At the PBEsol level, a (100) slab of manganese zirconium tungsten oxide (Mn2ZrWO8) (Cmmm, #65) (9.7 Å thin film) (remark: not the ground state) shows a net magnetization of 0.7 μB per atom.
According to HSE06+D3, a sheet of RhClI2 (C2/m) (1 layer) has a mean nearest-neighbour (NN) spacing of 2.502 Å, a thickness t measured between outermost atomic centres of 2.989 Å, a unit cell dimension a of 6.678 Å and a unit-cell edge length b of 11.11 Å.
According to PET-OMat-S (machine-learned potential), a neutral Ge vacancy (site 2 of 12) in Ge3Si (Cm) (64-atom cell, Si-rich) has a defect formation enthalpy ΔHf of 2.4 eV.
At the SevenNet-l3i5 (machine-learned potential) level, intermetallic SrMgPdAg (R3m, #160) shows a lowest zone-center optical phonon frequency (negative if imaginary) of 70.37 1/cm.